IrRhAl2(110) (Fm-3m), 4.2 Å thick film by HSE06 => computed band gap 0.00 eV